[r²SCAN] Be3 Pb3 S2 Se4 [Cm, monoclinic]: volume = 25.2 Å³ per atom